DFT results

Task: estimate the r2SCAN+rVV10 result for an I atom (in a molecule with no bond to the surface; bonded to 5 F) of intact adsorbed IF5 on OH-terminated α-cristobalite SiO2(101) bearing 4.9 single Si–OH groups per square nanometer (θ = 0.61 nm⁻²).
Answer: shortest I–F bond 1.83 Å, largest bonded I–F distance 1.95 Å and height z (z = 0 at the top heavy atom of the adsorbate-free surface) 1.7 Å